DFT results

Formula  Symmetry  Case  Method  Remark  Result
monoclinic O₂Zr  P2₁/c  Ru_{Zr}, charge +1, spin 3/2, about C1 symmetry, nucleus: Ru with 6 O at 1.87 to 2.06 Å, part of the defect and with the most spin  DD-PBE0 on HSE06 geometries  not checked against measurements  ¹⁰¹Ru nuclear quadrupole coupling constant e²qQ/h 58.2 MHz
GaN  -  Ru_{Ga}, charge +2, spin 1/2, about Cs symmetry, nucleus: Ru with 4 N at 1.88 to 1.93 Å, part of the defect and with the most spin  HSE06  not checked against measurements  ¹⁰¹Ru nuclear quadrupole coupling constant e²qQ/h 174 MHz; asymmetry parameter η 0.05